Computed values

formula & symmetry & method & lowest phonon among the waves that double the cell (negative if imaginary) by r2SCAN [cm⁻¹] & highest phonon at Γ without the LO shift by r2SCAN [cm⁻¹] & lowest optical phonon at Γ (negative if imaginary) by r2SCAN [cm⁻¹] & mean phonon frequency by r2SCAN [cm⁻¹] & zero-point energy by r2SCAN [meV per atom] & ratio of the lowest phonon gap's upper edge to its lower (1 if there is no gap) by r2SCAN \\
\hline
laitakarite (Bi4Se3) & R-3m & r2SCAN+rVV10, harmonic & 15 & 167 & 24 & 91 & 16.9 & 1 \\
rhombohedral I$_{2}$SeY$_{2}$ & R$\bar{3}$m & r2SCAN+rVV10, harmonic & 14 & 230 & 61 & 123 & 22.8 & 1.11 \\